* amorphous SiO2 with 4.1 OH/nm², FC6H4NH2 adsorbed, 1.45 nm² periodic slab, gas held at 10 Pa: transition-state theory on optB88-vdW//r2SCAN+rVV10 (remark: not checked against measurements; one patch of a glass that a learned potential made; the slab has a lower form) log10 θ_mol,eq (fractional, non-reactive) at 250 °C -2.0